We ran rev-vdW-DF2//r2SCAN+rVV10 on the reaction Mo(CO)6 → Mo(CO)5* + CO at a full inhibitor layer of butyltrihydroxysilane (bound by Si(nBu)(OH)3 + NH2* → SiC4H11O3* + NH3; 3.4 per nm²), less one molecule per cell, on amorphous Si3N4 with surface densities of 4.3 NH2 and 4.3 NH per nm² (1.16 nm² supercell) (remark: not checked against measurements; from a constrained structure, not a true saddle; its edge-sharing tetrahedra may be unusually reactive; one patch of a glass that a learned potential made; the reference layer relaxed to a lower form; the slab has a lower form) and found that its transition-state energy (relative to the separated reactants) is 0.97 eV, its activation barrier (from the adsorbed state) is 1.71 eV and its shift of the transition-state energy by the inhibitor (inhibited less uninhibited surface, each at its best site) is 0.31 eV. We ran HSE06-D3(BJ)//r2SCAN+rVV10 on the reaction [C2H3O2]* + Hf(MeCp)2Me2 → Me* + [C2H3O2]Hf(MeCp)2Me (Hf(MeCp)2Me2 = dimethylbis(methylcyclopentadienyl)hafnium) at a full inhibitor layer of acetic acid (bound by AcOH + OH* → C2H3O2* + H2O; 3.4 per nm²), less one molecule per cell, on amorphous SiO2 with 4.1×10¹⁴ OH/cm² (1.45 nm² supercell) (remark: not checked against measurements; from a constrained structure, not a true saddle; one patch of a glass that a learned potential made; the slab has a lower form) and found that its transition-state energy (relative to the separated reactants) is 0.52 eV and its activation barrier (from the adsorbed state) is 1.37 eV. We ran rev-vdW-DF2//r2SCAN+rVV10 on the reaction Hf(NEtMe)4 → Hf(NEtMe)3* + NEtMe* (Hf(NEtMe)4 = tetrakis(ethylmethylamido)hafnium) at a full inhibitor layer of acetylacetone (enol) (bound by Hacac → C5H7O2* + ½ H2; 2.7 per nm²), less one molecule per cell, on bare Cu(111) (1.48 nm² cell) (remark: not checked against measurements; an unconfirmed saddle; the inhibitors move aside, over an unknown barrier) and found that its transition-state energy (relative to the separated reactants) is 0.49 eV, its activation barrier (from the adsorbed state) is 1.46 eV and its shift of the transition-state energy by the inhibitor (inhibited less uninhibited surface, each at its best site) is 1.36 eV. When the etch step (*Ge)(*Si)SiCl2 + Cl(g) → (*Si)SiCl3 + *Ge• (Cl• breaking the Si-Ge back bond, from the Si side; once the site has reacted with 1 Cl2; Ge in place of one of the site's Si neighbours) on Si(100)-(2×1), with one Cl on each dimer atom (1.18 nm² cell) is calculated with HSE06-D3(BJ)//r2SCAN+rVV10 with a ωB97M-V cluster correction (remark: r2SCAN+rVV10 missed its lab check on barriers; includes the strain of a crowded layer; semilocal DFT tends to lower or remove radicals' barriers; without the halogen atom's spin-orbit coupling), the transition-state energy (relative to the separated reactants) is -0.14 eV. We ran HSE06-D3(BJ)//r2SCAN+rVV10 on the reaction O-H* + Hf(NMe2)4 → O-Hf(NMe2)3* + HNMe2 (Hf(NMe2)4 = tetrakis(dimethylamido)hafnium) at a full inhibitor layer of butanethiol (bound by BuSH + OH* → C4H9S* + H2O; 5.2 per nm²), less one molecule per cell, on amorphous InGaZnO4 with 6.9×10¹⁴ OH/cm² (1.16 nm² supercell) (remark: not checked against measurements; a surface atom is drawn up, over an unknown barrier; an unconfirmed saddle; one patch of a glass that a learned potential made; the slab has a lower form) and found that its transition-state energy (relative to the separated reactants) is 0.99 eV, its activation barrier (from the adsorbed state) is 1.62 eV and its shift of the transition-state energy by the inhibitor (inhibited less uninhibited surface, each at its best site) is 2.95 eV. When the reaction [C2H3O2]* + Ru(tmm)(CO)3 → [C2H3O2]Ru(tmm)(CO)2* + CO (Ru(tmm)(CO)3 = tricarbonyl(trimethylenemethane)ruthenium) at a full inhibitor layer of acetic acid (bound by AcOH + OH* → C2H3O2* + H2O; 5.4 per nm²), less one molecule per cell, on amorphous Al2O3 with 7.2×10¹⁴ OH/cm² (1.11 nm² supercell) is calculated with rev-vdW-DF2//r2SCAN+rVV10 (remark: not checked against measurements; an unconfirmed saddle; one patch of a glass that a learned potential made; the reference layer relaxed to a lower form; the slab has a lower form), the transition-state energy (relative to the separated reactants) is 1.41 eV and the activation barrier (from the adsorbed state) is 1.90 eV. When the reaction [CH3O3S]* + HfCl4 → Cl* + [CH3O3S]HfCl3* at a full inhibitor layer of methanesulfonic acid (bound by MeSO3H → CH3SO3* + ½ H2; 5.7 per nm²) on Ru (0001), bare (1.57 nm² supercell) is calculated with optB88-vdW//r2SCAN+rVV10 (remark: not checked against measurements; the top may be a constrained point on the way into the layer), the transition-state energy (relative to the separated reactants) is -0.20 eV. We ran optB88-vdW//r2SCAN+rVV10 on the reaction [C4H9S]* + Mo(NtBu)2(NMe2)2 → NMe2* + [C4H9S]Mo(NtBu)2(NMe2) (Mo(NtBu)2(NMe2)2 = bis(tert-butylimido)bis(dimethylamido)molybdenum) at a full inhibitor layer of butanethiol (bound by BuSH → C4H9S* + ½ H2; 5.6 per nm²) on bare TiN(100) (1.78 nm² cell) (remark: not checked against measurements; from a constrained structure, not a true saddle; the reference layer relaxed to a lower form) and found that its transition-state energy (relative to the separated reactants) is 7.69 eV and its activation barrier (from the adsorbed state) is 8.51 eV.